Simulation summary

With r²SCAN, we obtain for phosphorus-doped ZnTe (F-43m) with a dopant concentration of 5.6×10²⁰ atoms/cm³ (3.12% of the tellurium replaced) (neutral dopant repeated periodically, cell clamped at the dopant-free r2SCAN+rVV10 lattice, SO coupling ignored) (remark: not checked against measurements) an E$_{V}$ − E$_{F}$ of 0.155 eV and a depth of E$_{F}$ below the CB edge of 1.983 eV. Calculations on Si3Ge (P-4m2) with Tl on 3.12% of the Ge sites (3.8×10²⁰ cm⁻³) (ordered alloy, periodic array of neutral dopants, at the undoped r2SCAN lattice, no spin-orbit coupling) with TASK on r2SCAN geometries (remark: not checked against measurements) yield a depth of E$_{F}$ below the valence-band edge for rigid undoped-host bands with the same hole count of 0.209 eV and a Fermi-level density of states N(E$_{F}$) for the same number of holes in rigid host bands of 3e+21 per eV per cm³.